Calculated properties

PBE predicts that a (100) slab of GaSn [I-4m2, no. 119] (8.3 Å slab) has a DOS within ~0.2 eV of EF of 0.691 states/eV per atom.
r2SCAN gives a (010) slab of B27 titanium monosilicide (9.1 Å slab) a DOS within ~0.2 eV of EF of 0.497 states/eV per atom.
rSCAN predicts that a (11-20)-oriented film of AuAg (≈7-Å-thick layer) (remark: doubtful) has a DOS within ~0.2 eV of EF of 0.317 states/eV per atom.
PBEsol gives a (010) slab of HfZr5N6 [C2/m, no. 12] (9.6 Å slab) a DOS within ~0.2 eV of EF of 0.325 states/eV per atom.
PBEsol gives a (010) slab of Zr2PtNi [Amm2, no. 38] (8.4 Å slab) a DOS within ~0.2 eV of EF of 0.795 states/eV per atom.
LDA gives a (100) film of Pt2Pd3 (about 8 Å thick ({211} on the underlying cubic axes)) a DOS within ~0.2 eV of EF of 2.073 states/eV per atom.
LDA predicts that a 2D form of Ni2PClBr2 [Pmm2, no. 25] (2L) has a DOS within ~0.2 eV of EF of 0.931 states/eV per atom and a maximum spin magnetic moment on a single atom of 0.000 Bohr magnetons.
PBEsol predicts that the (100) surface of Co2Sb [P4/nmm] (3.7 Å film) has a DOS within ~0.2 eV of EF of 1.118 states/eV per atom, a spin polarization ratio near the Fermi energy of -67.17 % and a maximum spin magnetic moment on a single atom of 1.653 Bohr magnetons.
PBE gives HfTiSi2 [Pmc21] a DOS within ~0.2 eV of EF of 0.284 states/eV per atom.
optB88-vdW gives a (10-10) slab of Ta2ZrN3 [P-62m, no. 189] (9.2 Å slab) a DOS within ~0.2 eV of EF of 0.376 states/eV per atom.
PBE gives the (10-11) surface of AgAl [R-3m] (5.1 Å film) (remark: doubtful) a DOS within ~0.2 eV of EF of 0.352 states/eV per atom.
r2SCAN predicts that a (11-20) slab of Nb4C2PS [P-6m2, no. 187] (6.6 Å slab) has a DOS within ~0.2 eV of EF of 0.648 states/eV per atom.
PBEsol gives a (100) slab of HfNi2Si2 [I4/mmm, no. 139] (3.7 Å slab) a DOS within ~0.2 eV of EF of 0.617 states/eV per atom.
PBE gives a (010) slab of CoFe [Amm2, no. 38] (8.0 Å slab) a DOS within ~0.2 eV of EF of 0.943 states/eV per atom, a spin polarization ratio near the Fermi energy of -71.31 % and a maximum spin magnetic moment on a single atom of 2.829 Bohr magnetons.
PBE gives the (110) surface of MgCd [Pmma] (4.1 Å film) a DOS within ~0.2 eV of EF of 0.500 states/eV per atom.
PBEsol gives a (100) slab of Nb2WRuN3 [Imm2, no. 44] (8.4 Å slab) a DOS within ~0.2 eV of EF of 0.488 states/eV per atom.
PBE predicts that the (10-10) surface of PdNiSi [P-62m] (16.0 Å film) has a DOS within ~0.2 eV of EF of 0.313 states/eV per atom.
PBEsol predicts that a (010) slab of W2Mo [Fmmm, no. 69] (8.9 Å slab) has a DOS within ~0.2 eV of EF of 0.781 states/eV per atom.
rVV10 predicts that a 2D form of SnSiTe [P4/nmm, no. 129] (2L) has a DOS within ~0.2 eV of EF of 0.479 states/eV per atom.
PBEsol predicts that a (11-20) slab of TaNbCN [R3m, no. 160] (4.7 Å slab) has a DOS within ~0.2 eV of EF of 0.610 states/eV per atom.
PBE gives a (11-20) slab of YTaC2 [R-3m, no. 166] (6.5 Å slab) a DOS within ~0.2 eV of EF of 0.201 states/eV per atom.
PBE predicts that Ni2H [R-3m] has a DOS within ~0.2 eV of EF of 1.167 states/eV per atom, a ⟨vF⟩ of 2.146 10⁵ m/s, a spin polarization ratio near the Fermi energy of -53.41 % and a maximum spin magnetic moment on a single atom of 0.215 Bohr magnetons.
WC gives a (111) slab of Fe (iron) [Fm-3m, no. 225] (5.9 Å slab) (remark: doubtful) a DOS within ~0.2 eV of EF of 1.699 states/eV per atom.
LDA gives a (001) slab of rock-salt zirconium carbide (7.1 Å slab) a DOS within ~0.2 eV of EF of 0.189 states/eV per atom.